First-principles data

When Mn(Ga)–F(i) in GaN (Q = +2, S = 1/2, point group ~Cs) is calculated with DD-PBE0 on HSE06 geometries (remark: may be spin-contaminated), the net spin on all the F atoms is -0.05 electrons, the net spin on all the Ga atoms is 0.05 electrons, the net spin on all the Mn atoms is 1.48 electrons and the net spin on all the N atoms is -0.48 electrons.